First-principles data

Calculations on MgCdZn4Se6 (space group P3m1) (-2.25% uniaxial strain along [1-100], other dimensions held) with GLLB-SC yield a calculated direct band gap of 1.859 eV.
Calculations on orthorhombic CaZrO3 (space group Pnma) (+2.4% biaxial strain in the (010) plane) with DD-r2SCANH yield a calculated direct band gap of 6.295 eV.
With HSE06, we obtain for AgAlO2 (space group Pna21) (+1% uniaxial strain along [010]) a calculated direct band gap of 2.667 eV and a 50th-percentile optical transition energy of 10.02 eV.
With r2SCAN0, we obtain for Ga3N4Sc (space group #215) (in the ScAl3N4 lattice) a calculated direct band gap of 5.211 eV.
Calculations on C12H12S4 (space group #14) (8 GPa) with HSE06+D3(BJ) (remark: doubtful: the cell isn't fully relaxed) yield a calculated direct band gap of 1.611 eV and a reciprocal of the direction-averaged inverse hole effective mass of 0.527 m_0.
Calculations on α-NbO2 (shear strain of +1.2% between the [001] and [110] directions) with r2SCAN+D3(BJ)-ATM yield a calculated direct band gap of 0.790 eV.
With r2SCANh, we obtain for Al3As5BGa (space group #160) a calculated direct band gap of 1.031 eV.
Calculations on Br2ClCs2Hg2I3 (space group #6) (-0.8% strain applied along the [001] axis) with RS-DDH yield a calculated direct band gap of 4.056 eV.
Calculations on Na2BaSrB2O6 (space group Cm) (+1% biaxial strain in the (100) plane) with HSE06 yield a calculated direct band gap of 5.354 eV, an E(ε) − E(0) of 1.071 meV atom⁻¹ and an average of the two in-plane principal stresses (tension taken as positive) of 1.335 GPa.
With HSE06, we obtain for AsP2Se6Tl (space group #4) a calculated direct band gap of 1.884 eV.
With HSE06+D3, we obtain for C12H12N2Se2 (space group #2) (3 GPa) a calculated direct band gap of 2.872 eV and a reciprocal of the direction-averaged inverse hole effective mass of 1.468 m_0.
Calculations on a 2D sheet of MoS3TeW (isotropic in-plane strain of +0.8%) with LDA (VWN) yield a calculated direct band gap of 1.360 eV.
Calculations on PtS10Sn4 (space group #164) with HSE06 yield a calculated direct band gap of 2.205 eV.
Calculations on AsLa3S3 (space group #11) (uniaxial [001] strain of +1.6%, laterally clamped) with HSE06 yield a calculated direct band gap of 0.856 eV, an E(ε) − E(0) of 2.222 meV atom⁻¹ and a uniaxial normal stress (compression negative) of 1.507 GPa.
With HISS, we obtain for C4H5BrN2O (space group #2) (2 GPa) a calculated direct band gap of 5.263 eV.
Calculations on NaSrRhF6 (space group P312) (+0.8% biaxial strain in the (0001) plane) with r2SCAN yield a calculated direct band gap of 2.687 eV.